cubic Ba1 O6 Sr1 Ti1 Zr1 in F-43m by HSE06 (remark: doubtful: it includes the strain energy of another functional's geometry) => alloy formation enthalpy from the Fm-3m parent compounds Ba2ZrTiO6 and Sr2ZrTiO6 3.992 meV per atom